Simulation summary

At the HSE level, rock-salt LiBr (Fm-3m, no. 225) (r2SCAN-optimized structure) shows a calculated minimum direct band gap of 6.21 eV. Experiment gives LiBr (Fm-3m) a band gap of 7.6 eV (NaCl structure).
According to GGA-PBE, Ruddlesden-Popper Sr2TiO4 (I4/mmm) (remark: of the electrons alone, at long wavelengths) has a refractive index of 2.23 and a birefringence magnitude of 0.0703.